Crystal, Space group, Theory, Cell parameter a [Å], Lattice parameter b [Å], Lattice constant c [Å]
Ag2Ta8O21, C2/m, DFT-r2SCAN, 10.71, 6.478, 10.29
ordered AlSb0.5P0.1As0.4, P1, DFT-PBEsol, 7.221, 7.222, 11.03